- InAl₃As₄ (indium aluminum arsenide) [P-43m, no. 215], Au at the Al position, an ordered alloy: HSE06 Au–As nearest-neighbour bond length for charge -2 2.53 Å, displacement of Au from the lattice site in charge state -2 0.02 Å